First-principles data

vdW-DF-cx gives a substitutional vanadium impurity at the Si site in CdI2-type SiS2 (1 in 9) a M_tot per cell of 1 Bohr magnetons and a largest atomic spin magnetic moment of 1.019 Bohr magnetons.

r2SCAN+rVV10 gives a neutral O vacancy defect (Va(O)) (site 2 of 2) in rhombohedral ZrV2MgO6 (space group R3) (40-atom cell) a M_tot per cell of 16 Bohr magnetons and a largest atomic spin magnetic moment of 1.717 Bohr magnetons.